First-principles data

Formula	Space group	Case	Functional	Remark	Defect formation enthalpy ΔHf [eV]
ZrGe5N8	No. 82	neutral nitrogen monovacancy (V_N) (next to 3 Ge), 28-atom supercell, referenced to the pure elements	HSE06	doubtful: it includes the strain energy of another functional's geometry	2.7
ZnCaSbH	No. 156	neutral antimony monovacancy (V_Sb), 36-atom supercell, referenced to the pure elements	WC	doubtful: it includes the strain energy of another functional's geometry	2.5
Zn3Cd2S3Se2	No. 8	neutral sulfur monovacancy (V_S) (next to 1 Cd and 3 Zn), 30-atom supercell, referenced to the pure elements	vdW-DF3-opt2	doubtful: it includes the strain energy of another functional's geometry	3.1
Pd2Sc3	No. 148	neutral scandium monovacancy (V_Sc) (5-fold site), Sc-rich limit, 30-atom supercell	PBEsol	-	2.4
AlMoV6	No. 200	neutral molybdenum monovacancy (v_Mo), 32-atom supercell, referenced to the pure elements	r²SCAN+SOC	-	3.0
Sr2Ti2O5	P4/mmm	neutral Sr interstitial, 36-atom cell, from the pure elements	r²SCAN+SOC	doubtful: it includes the strain energy of another functional's geometry	7.8
Hg3BeTe4	No. 215	neutral beryllium monovacancy (V_Be), 32-atom supercell, referenced to the pure elements	HSE06	doubtful: it includes the strain energy of another functional's geometry	2.3
NbPtCu	P-6m2	neutral Nb vacancy, 36-atom cell, from the pure elements	HSE06	doubtful: it includes the strain energy of another functional's geometry	3.5
NiHg2TeO6	No. 148	neutral oxygen monovacancy (V_O), 40-atom supercell, referenced to the pure elements	PBEsol	not the ground state	1.9
Al8Cr4Lu	No. 139	neutral antisite lutetium on the aluminum sublattice (Lu_Al) (12-fold site), 26-atom supercell, referenced to the pure elements	r²SCAN	doubtful: the cells may be in different spin or electronic states, so their differences needn't come from the stated change	0.6
Sn3TiS4Te4	No. 12	neutral tellurium monovacancy (V_Te) (next to 2 Sn, 1 Te and 1 Ti), 36-atom supercell, referenced to the pure elements	PET-OMAD-S (machine-learned potential)	-	0.6
Ga3InRh4Ca2	No. 115	neutral antisite rhodium on the gallium sublattice (Rh_Ga) (5-fold site), 30-atom supercell, referenced to the pure elements	PBEsol	doubtful	2.4
FePd2Ni	P2/m	neutral Ni-on-Pd antisite (next to 2 Fe, 4 Ni and 6 Pd), 32-atom cell, from the pure elements	PBEsol	-	0.1
PdLa2Ge2	No. 12	neutral antisite palladium on the lanthanum sublattice (Pd_La) (8-fold site), 30-atom supercell, referenced to the pure elements	rev-vdW-DF2	doubtful: it includes the strain energy of another functional's geometry	1.8
YMg2Si2	No. 123	neutral magnesium monovacancy (V_Mg) (site 2 of 2), 30-atom supercell, referenced to the pure elements	r²SCAN	-	0.8
In5Ga2P3Sb4	Cm	neutral Ga vacancy (site 2 of 2), 42-atom cell, from the pure elements	PET-OMat-S (machine-learned potential)	-	1.4